Simulation summary

| formula | symmetry | system | functional | result |
|---|---|---|---|---|
| HgInPTe | R3m, #160 | under biaxial strain of +1.5% in the (10-10) plane | DFT-r2SCAN | electronic density of states near the Fermi level (within about 0.2 eV) 0.031 states/eV per atom; energy relative to the unstrained structure 3.886 meV per atom; average in-plane stress (tensile positive) 1.356 GPa |
| SrRhZn | Imma | - | DFT-HSE06 | electronic density of states near the Fermi level (within about 0.2 eV) 0.327 states/eV per atom |